Simulation summary

formula  case  functional  result
first intermediate in the aqueous cleavage of the Si-N bond of Si(NHSiH3)(NH2)2-NH2 (a cluster model of silicon nitride) by HF with HCl  3 further explicit waters, etchant at 1 mol/L, its parts already together, associative path; at this point: adduct  B3LYP-D4/C-PCM  silicon–nitrogen separation along the bond to the leaving group 1.940 angstrom; new Si–O bond length 1.887 angstrom; angle between the newly formed bond and the leaving-group bond 173 degrees
second transition state in the aqueous cleavage of the Si-N bond of SiF$_3$-NHSi(NH$_2$)$_3$ (a cluster model of silicon nitride) by water  3 further explicit waters, in pure water, associative path; at this point: H transfer  B3LYP-D4/C-PCM  silicon–nitrogen separation along the bond to the leaving group 1.727 angstrom; absolute value of the imaginary frequency 568 cm-1
TS1 for aqueous H$_3$PO$_4$-assisted Si–N hydrolysis of the SiCN model cluster Si(OH)$_3$-N(CH$_3$)SiH$_3$  3 further explicit waters, etchant at 1 mol/L, associative path; at this point: Si-O forms  B3LYP-D4/C-PCM  silicon–nitrogen separation along the bond to the leaving group 1.879 angstrom; absolute value of the imaginary frequency 138 cm-1; Si-O distance (forming bond) 2.317 angstrom; angle between the forming bond and the leaving-group bond 176 degrees
second intermediate in the aqueous cleavage of the Si-N bond of Si(OH)$_3$-NHSiH$_3$ (a cluster model of silicon nitride) by acid hydrolysis with H$_3$O⁺  4 further explicit waters, etchant at 1 mol/L, associative path; at this point: adduct  B3LYP-D4/C-PCM  silicon–nitrogen separation along the bond to the leaving group 2.041 angstrom
fourth intermediate in the aqueous cleavage of the Si-N bond of Si(CH3)(NH2)2-NHSiH3 (a cluster model of SiCN) by water (helped by NH3)  3 further explicit waters, etchant at 1 mol/L, associative path; at this point: adduct  B3LYP-D4/C-PCM  silicon–nitrogen separation along the bond to the leaving group 2.045 angstrom; new Si–O bond length 1.612 angstrom; angle between the newly formed bond and the leaving-group bond 91 degrees
third transition state in the aqueous cleavage of the Si-N bond of SiCl(OH)2-NHSiH3 (a cluster model of nitride with leftover Cl) by HF2⁻ with NH4⁺  3 further explicit waters, etchant at 1 mol/L, its parts already together, associative path; at this point: Si-N breaks  B3LYP-D4/C-PCM  silicon–nitrogen separation along the bond to the leaving group 2.421 angstrom; absolute value of the imaginary frequency 172 cm-1
first TS of aqueous water attack cleaving the Si-N bond of the silicon nitride model cluster Si(NH$_2$)$_2$(OH)-NHSiH$_3$  2 further explicit waters, in pure water, associative path; at this point: Si-O forms and 2 H transfers  B3LYP-D4/C-PCM  silicon–nitrogen separation along the bond to the leaving group 1.739 angstrom; absolute value of the imaginary frequency 951 cm-1; Si-O distance (forming bond) 1.998 angstrom; angle between the forming bond and the leaving-group bond 87 degrees
first intermediate in the aqueous cleavage of the Si-N bond of Si(NHSiH3)(OH)2-NHSiH3 (a cluster model of silicon nitride) by OH⁻ with N(CH3)4⁺  3 further explicit waters, etchant at 1 mol/L, its parts already together, associative path; at this point: adduct  B3LYP-D4/C-PCM  silicon–nitrogen separation along the bond to the leaving group 1.767 angstrom
intermediate formed in water when H$_2$PO$_4$⁻ cleaves the Si-N bond of Si(NH$_2$)$_2$(OH)-NH$_2$ (cluster model of Si3N4)  3 further explicit waters, etchant at 1 mol/L, associative path; at this point: adduct  B3LYP-D4/C-PCM  silicon–nitrogen separation along the bond to the leaving group 2.030 angstrom
intermediate in the aqueous cleavage of the Si-N bond of Si(OPO(OH)2)(OH)2-NHSiH3 (a cluster model of nitride in phosphoric acid) by HF2⁻ with NH4⁺  3 further explicit waters, etchant at 1 mol/L, its parts already together, associative path; at this point: adduct  B3LYP-D4/C-PCM  silicon–nitrogen separation along the bond to the leaving group 1.972 angstrom; new Si–F bond length 1.722 angstrom; angle between the newly formed bond and the leaving-group bond 177 degrees
third transition state in the aqueous cleavage of the Si-N bond of Si(NH2)(OH)2-NH2 (a cluster model of silicon nitride) by F⁻ with NH4⁺  3 further explicit waters, etchant at 1 mol/L, its parts already together, associative path; at this point: Si-N breaks  B3LYP-D4/C-PCM  silicon–nitrogen separation along the bond to the leaving group 2.591 angstrom; absolute value of the imaginary frequency 72 cm-1
the second transition state in the aqueous cleavage of the Si-N bond of SiH(OH)2-NHSiH3 (a cluster model of silicon nitride) by HF2⁻ with NH4⁺  3 further explicit waters, etchant at 1 mol/L, its parts already together, associative path; at this point: H transfer  B3LYP-D4/C-PCM  silicon–nitrogen separation along the bond to the leaving group 1.819 angstrom; absolute value of the imaginary frequency 964 cm-1